{"compound": "LuTaO4", "space_group": "Pc", "method": "PBE", "shortest distance between tantalum and a neighbouring atom [angstrom]": 1.910}